MgGaAlSe₂STe in No. 1; hybrid DFT (HSE06); bulk modulus B_0 37 GPa
Fe₅Si in No. 164; MACE-MPA-0 (machine-learned potential); bulk modulus B_0 191 GPa
CaAs₂ in No. 11; SevenNet-0 (machine-learned potential) (remark: doubtful: it relaxed to a cell whose proportions differ from the given one's by over 8%); bulk modulus B_0 41 GPa
Sc8Fe3RuPd4 in I4/mmm; SevenNet-0 (machine-learned potential); bulk modulus B_0 124 GPa
Cs₂Ca₂PSb in No. 99; DFT-PBEsol; bulk modulus B_0 20 GPa
CrMoCN in No. 164; DFT-PBEsol; bulk modulus B_0 372 GPa
CaIrCoSi₂ in No. 119; DFT (r2SCAN); bulk modulus B_0 135 GPa
CuAgSiSSe₂ in No. 4; PET-OMAD-S (machine-learned potential); bulk modulus B_0 64 GPa
SrAg₄ in No. 139; DFT-PBEsol; bulk modulus B_0 62 GPa
Hf2SnS5Se in Cm; PET-MAD-S 1.6+D3(BJ) (machine-learned potential); bulk modulus B_0 34 GPa
TaNbW₂Mo₄ in No. 10; DFT-PBEsol; bulk modulus B_0 270 GPa
InGaPAs in No. 17; DFT (r2SCAN); bulk modulus B_0 70 GPa
ScTaO4 in P21; MACE-MPA-0 (machine-learned potential); bulk modulus B_0 203 GPa
TaNb₅Ru₆ in No. 71; MACE-MPA-0 (machine-learned potential); bulk modulus B_0 236 GPa
PdPt₂Ni₅ in No. 65; EAM (force field); bulk modulus B_0 200 GPa
Ti₄Co₃ in No. 176; SevenNet-0 (machine-learned potential); bulk modulus B_0 125 GPa